First-principles data

Task: estimate the TASK result for Zr2La2O7 [C2/m, no. 12].
Answer: computed bandgap 6.01 eV

Task: estimate the PBEsol result for In3HgCd2Sb3S3 [Cm, no. 8].
Answer: modulus of rigidity (Hill average) 17.39 GPa, Young's modulus (Voigt–Reuss–Hill average) 46.32 GPa, max. Γ phonon freq. (computed cell) 277.7 cm⁻¹, mixing energy relative to CdInSbS and HgInSbS in the R3m structure -1.124 meV per atom, Poisson's ratio νH in the Hill approximation 0.332 and polycrystalline longitudinal sound velocity 3.482 km/s